Computed values

Sn$_2$GePb$_5$ [P3m1] | HISS | cell volume per atom 36.5 Å³/atom